Calculations on an O atom (bonded to 2 In and 1 Ga; 3.80 Å from the defect) at interstitial H (charge -1; as a hydroxyl; nearest metals Ga at 2.4 Å, In at 2.4 Å, In at 2.5 Å, In at 2.7 Å and In at 3.5 Å) in amorphous In-Ga-O with In:Ga = 3:1 with HSE06 on r2SCAN geometries (remark: such values missed their lab check; a learned potential made the glass; metals trap two of the electrons, and in HSE06 such forms are almost never as stable as charge +1; includes a lasting rearrangement of the glass) yield a ¹⁷O quadrupolar coupling constant C_Q of 5.44 MHz.